First-principles data

| Crystal | Space group | Method | Remark | DOS within ~0.4 eV of EF [states/eV per atom] | Spin polarisation near the Fermi level [%] | max. atomic spin moment ms [Bohr magnetons] |
|---|---|---|---|---|---|---|
| Ba2Ru7O18 | P-1 | TM | doubtful | 0.553 | -8.08 | 1.177 |